Calculated properties

When ScAlN2 (scandium aluminum nitride) in P3m1 is calculated with HSE, the magnetic moment is 0.00 μB per atom.
We ran r²SCAN on Ag16MnAl7SiB7O32 in P1 (remark: the magnetic order is undecided) and found that its magnetic moment is 0.08 μB per atom.